Task: estimate the DFT (r2SCAN) result for orthorhombic RbAuO₂ in Cmcm.
Answer: magnetic moment per atom 0.00 μB/atom

Task: estimate the DFT (r2SCAN) result for cubic BaIr₄Sb₁₂ in Im3̄.
Answer: magnetic moment per atom 0.00 μB/atom

Q: What does DFT (r2SCAN) give for Li2IrN in P-3m1?
A: The magnetic moment per atom is 0.00 μB/atom.

Task: estimate the DFT (PBE) result for cubic Zr₃GaH in Pm3̄m.
Answer: magnetic moment per atom 0.00 μB/atom

Q: What does DFT (r2SCAN) give for monoclinic SnPO₃F in Cc?
A: The magnetic moment per atom is 0.00 μB/atom.

Q: What does DFT (r2SCAN) give for orthorhombic NaPaO₃ in Pnma?
A: The magnetic moment per atom is 0.00 μB/atom.

Q: What does DFT (r2SCAN) give for CsPb7 in R-3m?
A: The magnetic moment per atom is 0.00 μB/atom.

Task: estimate the r2SCAN+rVV10 result for monoclinic Ba₂MgZnS₄ in Cm.
Answer: magnetic moment per atom 0.00 μB/atom

Q: What does DFT (r2SCAN) give for tetragonal RuGaAl in I4mm?
A: The magnetic moment per atom is 0.00 μB/atom.

Q: What does r2SCAN+rVV10 give for hexagonal BaPb₂P₂ in P6₃/mmc?
A: The magnetic moment per atom is 0.00 μB/atom.

Task: estimate the DFT (PBE) result for Bi2Te3 in R-3m.
Answer: magnetic moment per atom 0.00 μB/atom

Task: estimate the r2SCAN+D3 result for orthorhombic SbF₃ in Pnma.
Answer: magnetic moment per atom 0.00 μB/atom

Task: estimate the r2SCAN+rVV10 result for monoclinic NbVO₅ in P2₁/m.
Answer: magnetic moment per atom 0.00 μB/atom

Task: estimate the DFT (r2SCAN) result for monoclinic Pb₂UO₅ in C2/c.
Answer: magnetic moment per atom 0.00 μB/atom

Q: What does optB86b-vdW give for hexagonal RhSeBr in P6₃mc?
A: The magnetic moment per atom is 0.00 μB/atom.

Q: What does DFT (r2SCAN) give for AgScS2 in C2?
A: The magnetic moment per atom is 0.00 μB/atom.

Task: estimate the r2SCAN+rVV10 result for cubic Li₂AcGa in Fm3̄m.
Answer: magnetic moment per atom 0.00 μB/atom

Q: What does hybrid DFT (HSE06) give for NaLuTi2O6 in R3?
A: The magnetic moment per atom is 0.00 μB/atom.

Q: What does r2SCAN+rVV10 give for monoclinic HgPtS₂ in C2/m?
A: The magnetic moment per atom is 0.00 μB/atom.

Task: estimate the DFT (r2SCAN) result for orthorhombic ordered IrGe₀.₅Si₀.₅ in Pmc2₁.
Answer: magnetic moment per atom 0.00 μB/atom

Task: estimate the r2SCAN+rVV10 result for cubic KCl₃ in Pa3̄.
Answer: magnetic moment per atom 0.00 μB/atom

Q: What does r2SCAN+rVV10 give for Mo2O6·H2O in P-1?
A: The magnetic moment per atom is 0.00 μB/atom.

Q: What does DFT (PBEsol) give for rhombohedral SrLaAl₄ in R3̄m?
A: The magnetic moment per atom is 0.00 μB/atom.

Q: What does DFT (r2SCAN) give for monoclinic Ba₂AuCdPb₆ in Cm?
A: The magnetic moment per atom is 0.00 μB/atom.

Task: estimate the r2SCAN+rVV10 result for ZrOF2·3H2O in Cmcm.
Answer: magnetic moment per atom 0.00 μB/atom

Q: What does r2SCAN+rVV10 give for orthorhombic Cr₂S₃ in Immm?
A: The magnetic moment per atom is 0.00 μB/atom.

Q: What does DFT (r2SCAN) give for orthorhombic NbOsB₂ in Amm2?
A: The magnetic moment per atom is 0.00 μB/atom.

Task: estimate the DFT (r2SCAN) result for orthorhombic NaAl₂ in Imma.
Answer: magnetic moment per atom 0.00 μB/atom

Q: What does hybrid DFT (HSE06) give for rhombohedral AgSbTe₂ in R3̄m?
A: The magnetic moment per atom is 0.00 μB/atom.

Q: What does DFT (PBEsol) give for tetragonal Ca₅Cu₂H₁₄ in I4/mmm?
A: The magnetic moment per atom is 0.00 μB/atom.

Q: What does DFT (r2SCAN) give for trigonal NaCaCu₂As₂ in P3̄m1?
A: The magnetic moment per atom is 0.00 μB/atom.

Q: What does DFT (r2SCAN) give for hexagonal AgMgO₂ in P6₃/mmc (remark: the magnetic order is undecided)?
A: The magnetic moment per atom is 0.10 μB/atom.